Simulation summary

crystal; symmetry; system; functional; remark; result
Co6Pd; No. 139; -; PBEsol; -; "D(E) averaged from about 0.2 eV below to about 0.2 eV above EF 1.087 states/eV per atom; spin polarisation in the vicinity of the Fermi level -72.01 %; G_VRH 105.0 GPa; Young's modulus E in the Hill approximation 273.8 GPa; C11 406.7 GPa; C12 91.38 GPa"
In2PAs; No. 123; -; PBEsol; -; "D(E) averaged from about 0.2 eV below to about 0.2 eV above EF 0.517 states/eV per atom; Fermi-surface average of vF 7.049 10⁵ m/s"
Y2ZnSn; No. 11; -; PBEsol; -; D(E) averaged from about 0.2 eV below to about 0.2 eV above EF 1.061 states/eV per atom
Mg4ZnIn5(110) surface; No. 123; 8.9 Å film; HSE06; -; D(E) averaged from about 0.2 eV below to about 0.2 eV above EF 0.355 states/eV per atom
LuZnSn2(100) surface; No. 129; 4.3 Å film; r2SCAN; doubtful; D(E) averaged from about 0.2 eV below to about 0.2 eV above EF 0.460 states/eV per atom
SrPdZnGe2(100) surface; No. 119; 8.5 Å film; r2SCAN+SOC; doubtful; D(E) averaged from about 0.2 eV below to about 0.2 eV above EF 0.391 states/eV per atom
D1a TiCu4(100) surface; -; 5.8 Å film; LDA; -; D(E) averaged from about 0.2 eV below to about 0.2 eV above EF 0.871 states/eV per atom
Pt3Ga(101) surface; No. 140; 11.2 Å film; LDA; -; D(E) averaged from about 0.2 eV below to about 0.2 eV above EF 0.660 states/eV per atom